Calculated properties

We ran HSE06-D3(BJ)//r²SCAN+rVV10 on the reaction Ru(chd)(CO)3 → Ru(chd)(CO)2* + CO (Ru(chd)(CO)3 = tricarbonyl(1,3-cyclohexadiene)ruthenium) at a full inhibitor layer of acetic acid (bound by AcOH + OH* → C2H3O2* + H2O; 0.7 per nm²) on SiOCH, modeled as methylated amorphous SiO2 with 2.8 Si-CH3 and 1.4 OH per nm² (surface cell area 1.45 nm²) (remark: not checked against measurements; an unconfirmed saddle; one patch of a glass that a learned potential made; the slab may have a lower form) and found that its ΔETS (vs. separated reactants) is 0.93 eV, its activation barrier from the adsorbed state is 1.59 eV and its TS energy on the inhibited surface relative to that on the uninhibited surface, each at its best site is 0.01 eV.
We ran ωB97M-V//r²SCAN+rVV10 on the reaction O-H* + MoO2Cl2 → O-MoO2Cl* + HCl on OH-terminated monoclinic HfO2(-111) (2.3 terminal and 2.3 bridging OH nm⁻²) (surface cell area 1.31 nm²) (remark: not checked against measurements) and found that its ΔEr for forming the adsorbed products from the non-interacting reactants is -2.15 eV, its reaction energy from the separated reactants to the separated products is -1.74 eV and its desorption energy of the gaseous by-product is 0.41 eV.
When one impact of a neutral 6.8 eV Xe atom on pristine Pt(111) (snapshot at maximum force on the projectile, 30° off normal, 0 K slab, initial line of flight 0.97 and 1.60 Å from two outermost-layer Pt atoms) is calculated with r²SCAN molecular dynamics (remark: one trajectory, not a mean), the total force on the impinging particle is 15.8 eV/Å, the internuclear distance between the projectile and the closest Pt atom is 2.09 angstrom, the depth of the projectile relative to the highest host atom (positive below, negative above) is -1.95 angstrom and the E_kin of the projectile is 2.38 eV.
When H adatom on the Ru(0001) surface with an initial N areal density of 5.9 nm⁻² (supercell area of 1.02 nm²) is calculated with rev-vdW-DF2, the smallest bond length between H of the adsorbate and Ru of the surface is 1.88 angstrom.
We ran r²SCAN-D4//ωB97X-D3(BJ) on the gas-phase ion-pair formation e⁻ + SiCl(NH2)3 → SiCl(NH2)2⁺ + NH2⁻ + e⁻ (remark: not checked against measurements) and found that its 0 K thermochemical threshold energy is 10.20 eV.
We ran DD-r²SCAN on W on the In site (W_In) in monoclinic ZnGaInO4 in P2/m (cation-ordered structure, lowest-energy configuration for each charge state) (remark: not checked against measurements) and found that its charge-state +2 relaxation volume, Fermi level pinned to the valence band edge is 2.4 Å³ and its defect relaxation volume in charge state +2 at EF = E_CBM is 9.7 Å³.
When HCOO(a) → HCO(a) + O(a) on the Mo(110) facet is calculated with harmonic transition-state theory on r²SCAN+rVV10//rev-vdW-DF2 (remark: the same calculation in rev-vdW-DF2 missed its lab check on barriers), the log10 k_fwd (s⁻¹) at 200 °C is 10.7, the log10 k_fwd (s⁻¹) at 300 °C is 11.1, the log10 k_fwd (s⁻¹) at 400 °C is 11.4 and the log10 of the reverse rate constant in s⁻¹ at 300 °C, per site at unit coverages is -3.3.
We ran r²SCAN on an O atom (bonded to 3 In; 2.91 Å from the defect) at an O vacancy holding one H (charge +1; as H on metal; the missing O was bonded to 2 In, 1 Ga and 1 Zn; nearest metals In at 2.0 Å, In at 2.2 Å, Zn at 2.5 Å, Ga at 2.8 Å and Zn at 3.6 Å) in amorphous In-Ga-Zn-O (In:Ga:Zn = 5:1:3) (remark: not checked against measurements; a learned potential made the glass; the structure isn't a minimum in HSE06; without the cell's charged background, about 0.2 eV higher per unit of positive charge; with the core hole its sign may differ) and found that its O 1s BE shift (initial state only) vs. mean O BE of the defect-free film is -0.46 eV and its initial-state contribution to the O 1s binding energy shift, referenced to the same atom with no defect present is -0.04 eV.
We ran RPBE on the Ir/Ir via interface, fcc (111) on both sides, with 3.5 C atoms/nm² at the interface (sequence from the lowest layer up, close-packed rows parallel, top and bottom leads aligned) (remark: the same calculation in r2SCAN missed its lab check; an idealized interface) and found that its interface-stack work of separation, weakest plane is 3.60 J m⁻².
When an O atom (bonded to 1 In, 1 Ga and 1 Zn; 2.95 Å from the defect) at an O vacancy (charge +2; the missing O was bonded to 2 Ga and 1 Zn; nearest metals Ga at 1.7 Å, Zn at 1.9 Å, Ga at 1.9 Å, Zn at 3.3 Å and In at 3.3 Å) in amorphous In-Ga-Zn-O (In:Ga:Zn = 1:1:2) is calculated with r²SCAN (remark: not checked against measurements; a learned potential made the glass; the structure isn't a minimum in HSE06; includes a lasting rearrangement of the glass; without the cell's charged background, about 0.2 eV higher per unit of positive charge; with the core hole its sign may differ), the O 1s BE shift (initial state only) vs. mean O BE of the defect-free film is -0.18 eV and the initial-state contribution to the O 1s binding energy shift, referenced to the same atom with no defect present is 0.16 eV.
When the reaction [C5H7O2]* + Hf(OtBu)4 → OtBu* + [C5H7O2]Hf(OtBu)3* (Hf(OtBu)4 = tetrakis(tert-butoxo)hafnium) at a full inhibitor layer of acetylacetone (enol) (bound by Hacac → C5H7O2* + ½ H2; 2.7 per nm²) on pristine Cu(111) (1.48 nm² surface unit cell, gas-phase pressure of 10 Pa) is calculated with transition-state theory on rev-vdW-DF2//r²SCAN+rVV10 (remark: not checked against measurements; from a constrained structure, not a true saddle; with estimated vibrations), the log10 of the first-order rate constant for reaction of the adsorbed species, in s⁻¹, at 250 °C is -0.1.
When a Si atom (bonded to 4 Si at 2.34 to 2.36 Å; 2.6 Å from the defect's centre; 7.2 Å into the Si0.75Ge0.25 from the Si0.75Ge0.25/SiO2 interface at the channel's lower face) at interstitial H (charge -1; 7.5 Å into the Si0.75Ge0.25 from the Si0.75Ge0.25/SiO2 interface at the channel's lower face) in a stack of HfO2/SiO2 on Si0.75Ge0.25(001) strained to Si is calculated with HSE06 (remark: one small model of the interface; the alloy is an ordered stand-in), the IAO partial charge on Si in the ground state is -0.01 e.